Computed values

* Hf₆RuIr₅ (P2/m): r2SCAN meta-GGA per-atom electron population of the occupied Hf(5d) states 2.9, normalized first moment of the occupied Hf 5d projected density of states about E_F -3.47 eV, per-atom electron population of the occupied Ru(4d) states 7.4, normalized first moment of the occupied Ru 4d projected density of states about E_F -2.81 eV, per-atom electron population of the occupied Ir(5d) states 7.9, normalized first moment of the occupied Ir 5d projected density of states about E_F -3.61 eV
* Y₂Pd₂Cu₁₅ (R3̄m): r2SCAN meta-GGA per-atom electron population of the occupied Y(4d) states 2.1, normalized first moment of the occupied Y 4d projected density of states about E_F -2.98 eV, per-atom electron population of the occupied Pd(4d) states 9.5, normalized first moment of the occupied Pd 4d projected density of states about E_F -3.21 eV, per-atom electron population of the occupied Cu(3d) states 9.8, normalized first moment of the occupied Cu 3d projected density of states about E_F -3.11 eV
* Tl₃Bi₂CrSe₆ (C2/m): r²SCAN+rVV10 per-atom electron population of the occupied Tl(6s) states 1.9, normalized first moment of the occupied Tl 6s projected density of states about the VBM -5.06 eV, per-atom electron population of the occupied Tl(6p) states 1.0, per-atom electron population of the occupied Bi(6s) states 2.0, normalized first moment of the occupied Bi 6s projected density of states about the VBM -10.56 eV, per-atom electron population of the occupied Bi(6p) states 2.3
* Ce₂Sc₃Si₄ (Pnma): r2SCAN meta-GGA per-atom electron population of the occupied Ce(5d) states 2.4, normalized first moment of the occupied Ce 5d projected density of states about E_F -2.24 eV, per-atom electron population of the occupied Ce(4f) states 1.1, normalized first moment of the occupied Ce 4f projected density of states about E_F -0.43 eV, per-atom electron population of the occupied Sc(3d) states 1.8, normalized first moment of the occupied Sc 3d projected density of states about E_F -1.71 eV
* Ba₂Zn₆Ge₃ (P6̄2m): r2SCAN meta-GGA per-atom electron population of the occupied Ge(4p) states 4.1, normalized first moment of the occupied Ge 4p projected density of states about E_F -2.59 eV
* K₄CdNp₃O₁₂ (Im3̄m): r²SCAN+U per-atom electron population of the occupied Np(5f) states 3.6, normalized first moment of the occupied Np 5f projected density of states about the VBM -1.46 eV, per-atom electron population of the occupied O(2p) states 4.7, normalized first moment of the occupied O 2p projected density of states about the VBM -2.11 eV
* La₃Cu₂Zn₇ (R3̄m): r2SCAN meta-GGA per-atom electron population of the occupied La(5d) states 2.9, normalized first moment of the occupied La 5d projected density of states about E_F -1.89 eV, per-atom electron population of the occupied La(4f) states 0.2, normalized first moment of the occupied La 4f projected density of states about E_F -1.26 eV, per-atom electron population of the occupied Cu(3d) states 9.8, normalized first moment of the occupied Cu 3d projected density of states about E_F -3.10 eV
* TaNi₂Zn (Fm3̄m): r2SCAN meta-GGA per-atom electron population of the occupied Ta(5d) states 4.3, normalized first moment of the occupied Ta 5d projected density of states about E_F -3.09 eV, per-atom electron population of the occupied Ni(3d) states 8.8, normalized first moment of the occupied Ni 3d projected density of states about E_F -2.39 eV, per-atom electron population of the occupied Zn(3d) states 9.9, normalized first moment of the occupied Zn 3d projected density of states about E_F -7.40 eV